First-principles data

We ran RPBE//r²SCAN+rVV10 on the etch step (*O)2SiF2 + Cl(g) → (*O)SiClF2 + *O• (Cl• breaking the Si-O back bond, from the Si side; once the site has reacted with 1 HF) on a-SiO<sub>2</sub> with an areal fluorine density of 4.1×10¹⁴ cm⁻² (initial first coordination shell of one Si: F at 1.56, 1.57 Å and O at 1.60, 1.60 Å, in-plane cell area 1.45 nm²) (remark: not checked against measurements; one patch of a glass that a learned potential made; one site of one small amorphous model; the surface is metastable, as it has a lower form; without the halogen atom's spin-orbit coupling) and found that its binding energy of the reactant on the surface before reaction (negative if bound) is 0.08 eV.